DFT results

compound, space group, case, method, remark, result
3C-silicon carbide, -, "potassium replacing carbon, +3 charge state, excluding phonon scattering by free carriers", r2SCAN + T-matrix and Boltzmann transport, this method missed its lab check on dopants that give free carriers; the defect's scattering is probably a little low; may not be converged in the phonon mesh, threshold defect concentration (lowering the lattice thermal conductivity at 300 K by 10%) 3.8e+18 cm⁻³; threshold defect concentration (lowering the lattice thermal conductivity at 300 K by 50%) 5.9e+19 cm⁻³
gallium arsenide, -, "niobium replacing gallium, neutral charge state, spin magnetic moment 2 μ_B", HSE06 (partly with r2SCAN force constants) + T-matrix and Boltzmann transport, "the same calculation in r2SCAN missed its lab check; leaves out scattering by the defect's spin or reorientation; from a small supercell, whose images affect the defect strongly", threshold defect concentration (lowering the lattice thermal conductivity at 300 K by 10%) 2e+19 cm⁻³; threshold defect concentration (lowering the lattice thermal conductivity at 300 K by 50%) 3.5e+20 cm⁻³
indium phosphide, -, "carbon replacing indium, charge state 0, 1 unpaired spin, C displaced from the lattice site", HSE06 (partly with r2SCAN force constants) + T-matrix and Boltzmann transport, the same calculation in r2SCAN missed its lab check; leaves out scattering by the defect's spin or reorientation, threshold defect concentration (lowering the lattice thermal conductivity at 300 K by 10%) 2.3e+18 cm⁻³; threshold defect concentration (lowering the lattice thermal conductivity at 300 K by 50%) 3.3e+19 cm⁻³
carbon, Fd-3m, "manganese substitutional, -1 charge state, excluding phonon scattering by free carriers", r2SCAN + T-matrix and Boltzmann transport, this method missed its lab check on dopants that give free carriers, threshold defect concentration (lowering the lattice thermal conductivity at 300 K by 10%) 1.4e+18 cm⁻³; threshold defect concentration (lowering the lattice thermal conductivity at 300 K by 50%) 2.2e+19 cm⁻³
c-boron arsenide, -, "silicon replacing arsenic, -1 charge state, excluding phonon scattering by free carriers", HSE06 (partly with r2SCAN force constants) + T-matrix and Boltzmann transport, the same calculation in r2SCAN missed its lab check on dopants that give free carriers, threshold defect concentration (lowering the lattice thermal conductivity at 300 K by 10%) 9.3e+17 cm⁻³; threshold defect concentration (lowering the lattice thermal conductivity at 300 K by 50%) 1.1e+19 cm⁻³
MgO, Fm-3m, "Na on Mg's site, charge -1, no free-carrier scattering", PBEsol (partly with r2SCAN force constants) + T-matrix and Boltzmann transport, the same calculation in r2SCAN missed its lab check on dopants that give free carriers; the defect's scattering is probably a little low, threshold defect concentration (lowering the lattice thermal conductivity at 300 K by 10%) 1.5e+20 cm⁻³
indium gallium zinc oxide, R3m, "zirconium replacing gallium, orientationally averaged, ordered configuration, +1 charge state, without scattering by free carriers", HSE06 (partly with r2SCAN force constants) + T-matrix and Boltzmann transport, "the same calculation in r2SCAN missed its lab check on dopants that give free carriers; the defect's scattering is probably a little low; the real, disordered material conducts heat much less well", threshold defect concentration (lowering the lattice thermal conductivity at 300 K by 10%) 2.3e+20 cm⁻³
gallium phosphide, -, "aluminum replacing gallium, charge-neutral", PBEsol (partly with r2SCAN force constants) + T-matrix and Boltzmann transport, the same calculation in r2SCAN missed its lab check, threshold defect concentration (lowering the lattice thermal conductivity at 300 K by 10%) 2.6e+19 cm⁻³; threshold defect concentration (lowering the lattice thermal conductivity at 300 K by 50%) 3.6e+20 cm⁻³
zinc-blende aluminum phosphide, -, "sulfur replacing phosphorus, +1 charge state, excluding phonon scattering by free carriers", PBEsol (partly with r2SCAN force constants) + T-matrix and Boltzmann transport, the same calculation in r2SCAN missed its lab check on dopants that give free carriers; the defect's scattering is probably a little low, threshold defect concentration (lowering the lattice thermal conductivity at 300 K by 10%) 2.1e+20 cm⁻³
silicon, -, "niobium substitutional, charge state -1, 2 unpaired electrons, free-carrier scattering neglected", HSE06 (partly with r2SCAN force constants) + T-matrix and Boltzmann transport, "the same calculation in r2SCAN missed its lab check on dopants that give free carriers; leaves out scattering by the defect's spin or reorientation; from a small supercell, whose images affect the defect strongly", threshold defect concentration (lowering the lattice thermal conductivity at 300 K by 10%) 2.6e+18 cm⁻³; threshold defect concentration (lowering the lattice thermal conductivity at 300 K by 50%) 5.7e+19 cm⁻³
beta-Si3N4, P63/m, "vacancy on Si's site, charge -4, no free-carrier scattering, averaged over directions", PBEsol (partly with r2SCAN force constants) + T-matrix and Boltzmann transport, the same calculation in r2SCAN missed its lab check on dopants that give free carriers; the defect's scattering is probably a little low; this method makes the pure crystal's conductivity far too high; a defect's relative effect may be much too large; a lower structure may have been missed; this charge state may not be the stable one, threshold defect concentration (lowering the lattice thermal conductivity at 300 K by 10%) 4e+18 cm⁻³; threshold defect concentration (lowering the lattice thermal conductivity at 300 K by 50%) 5.6e+19 cm⁻³
zinc-blende Ge0.5Si0.5, -, "ruthenium replacing silicon, modeled as ordered, uncharged defect", HSE06 (partly with r2SCAN force constants) + T-matrix and Boltzmann transport, "the same calculation in r2SCAN missed its lab check; from a small supercell, whose images affect the defect strongly; the real, disordered material conducts heat much less well", threshold defect concentration (lowering the lattice thermal conductivity at 300 K by 10%) 2.8e+18 cm⁻³; threshold defect concentration (lowering the lattice thermal conductivity at 300 K by 50%) 5.9e+19 cm⁻³
zinc-blende boron phosphide, -, "silicon replacing boron, +1 charge state, excluding phonon scattering by free carriers", PBEsol (partly with r2SCAN force constants) + T-matrix and Boltzmann transport, the same calculation in r2SCAN missed its lab check on dopants that give free carriers, threshold defect concentration (lowering the lattice thermal conductivity at 300 K by 10%) 7e+18 cm⁻³; threshold defect concentration (lowering the lattice thermal conductivity at 300 K by 50%) 1.6e+20 cm⁻³
BN, F-43m, "interstitial Zn, charge +2, no free-carrier scattering", HSE06 (partly with r2SCAN force constants) + T-matrix and Boltzmann transport, "the same calculation in r2SCAN missed its lab check on dopants that give free carriers; the defect's scattering is probably a little low; from a small supercell, whose images affect the defect strongly", threshold defect concentration (lowering the lattice thermal conductivity at 300 K by 10%) 2.1e+18 cm⁻³; threshold defect concentration (lowering the lattice thermal conductivity at 300 K by 50%) 3.3e+19 cm⁻³
bixbyite In2O3, Ia-3, "vacancy on O's site, charge +2, no free-carrier scattering", r2SCAN + T-matrix and Boltzmann transport, this method missed its lab check on dopants that give free carriers; the defect's scattering is probably a little low; the change in the bonds probably reaches beyond the atoms calculated; a lower structure may have been missed; this charge state may not be the stable one, threshold defect concentration (lowering the lattice thermal conductivity at 300 K by 10%) 6.6e+19 cm⁻³
wurtzite AlN, P63mc, "Sr on Al's site, charge -1, no free-carrier scattering, averaged over directions", r2SCAN + T-matrix and Boltzmann transport, this method missed its lab check on dopants that give free carriers; the defect's scattering is probably a little low, threshold defect concentration (lowering the lattice thermal conductivity at 300 K by 10%) 1.8e+18 cm⁻³; threshold defect concentration (lowering the lattice thermal conductivity at 300 K by 50%) 3.8e+19 cm⁻³
sapphire (alumina), -, "arsenic replacing aluminum, neutral charge state, isotropic average", PBEsol (partly with r2SCAN force constants) + T-matrix and Boltzmann transport, the same calculation in r2SCAN missed its lab check, threshold defect concentration (lowering the lattice thermal conductivity at 300 K by 10%) 2.9e+19 cm⁻³; threshold defect concentration (lowering the lattice thermal conductivity at 300 K by 50%) 5.4e+20 cm⁻³